Simulation summary

Compound, Space group, System, Functional, Result
ZnBa₃O₄, R3̄c, -, r2SCAN+rVV10, enthalpy of formation -2.6 eV per atom
Lu₂EuO₄, Pnma, (100) facet, DFT-r2SCAN, γ_surf 1.2 J m⁻²